Calculated properties

Task: estimate the r2SCAN result for In5GaAs3Bi3 [P3m1] (lattice fixed to that of In5GaAs3Sb3).
Answer: average nearest-neighbor distance 2.669 Å and mean Bi-site bond distance (CN = 4) 2.817 Å

Task: estimate the r2SCAN result for RhAuSn2 [P-3m1] (lattice fixed to that of NiAuSn2).
Answer: average nearest-neighbor distance 2.658 Å and mean Rh-site bond distance (CN = 8) 2.659 Å